Simulation summary

ordered Mg2Si0.25Ge0.75 (Pm-3m); DFT (PBEsol); Hill-averaged shear modulus G_H 42.83 GPa; VRH Young's modulus 101.5 GPa; maximum zone-centre vibrational frequency of the computational cell 325.0 cm^-1; energy of mixing ΔE_mix (reference states: Mg2Si and Mg2Ge, both in space group Fm-3m) 0.117 meV/atom; ν (Hill average) 0.184; polycrystalline longitudinal sound velocity 6.227 km s⁻¹
CsCl-type ScCd; PET-OMAD-S (machine-learned potential); Hill-averaged shear modulus G_H 29.81 GPa; VRH Young's modulus 78.27 GPa; C11 84.96 GPa; C12 62.14 GPa; C44 55.42 GPa; ν (Hill average) 0.313
AlBP2 (P-4m2), +2% [100] uniaxial strain; DFT (PBEsol); Hill-averaged shear modulus G_H 74.08 GPa; VRH Young's modulus 181.5 GPa; total energy per atom referenced to zero strain 3.605 meV/atom; uniaxial tensile stress (negative in compression) 3.772 GPa; ν (Hill average) 0.225
rock-salt AgBr (Fm-3m); GFN1-xTB (tight binding); Hill-averaged shear modulus G_H 10.84 GPa; VRH Young's modulus 30.51 GPa; C11 85.37 GPa; C12 39.50 GPa; C44 6.22 GPa; ν (Hill average) 0.407 [observed: shear modulus = 8.78 GPa (rock salt, single crystal, 300 K, Hill average of measured single-crystal constants, ultrasonic pulse), Young's modulus = 25.3 GPa, C11 = 56.3 GPa (rock-salt, single crystal, 300 K), C12 = 32.7 GPa (NaCl type, single crystal, 300 K, adiabatic), C44 = 7.3 GPa (single crystal, 298 K), Poisson's ratio = 0.397 (NaCl type, polycrystal, Voigt average from single-crystal elastic constants)]
Ge3Si (P-4m2), -3% biaxial strain in the (001) plane; DFT (PBEsol); Hill-averaged shear modulus G_H 51.01 GPa; VRH Young's modulus 128.2 GPa; C11 170.7 GPa; C12 34.92 GPa; C13 57.75 GPa; C33 149.1 GPa
Rh2CuAl (P4/mmm); PET-OMAD-S (machine-learned potential); Hill-averaged shear modulus G_H 81.89 GPa; VRH Young's modulus 216.1 GPa; C11 338.9 GPa; C12 89.52 GPa; C13 169.8 GPa; C33 259.1 GPa
zinc-blende InP (F-43m), under biaxial strain of -1.5% in the (001) plane; DFT (PBEsol); Hill-averaged shear modulus G_H 31.86 GPa; VRH Young's modulus 83.12 GPa; total energy per atom referenced to zero strain 3.263 meV/atom; ⟨σ_∥⟩ (tension positive) -1.392 GPa; ν (Hill average) 0.304 [observed: unstrained InP (F-43m): shear modulus = 34 GPa, Young's modulus = 89 GPa, Poisson's ratio = 0.36]
NiAgCu2 (P4/mmm); PET-OMat-S (machine-learned potential); Hill-averaged shear modulus G_H 47.22 GPa; VRH Young's modulus 127.5 GPa; C11 177.2 GPa; C12 119.4 GPa; C13 129.0 GPa; C33 168.4 GPa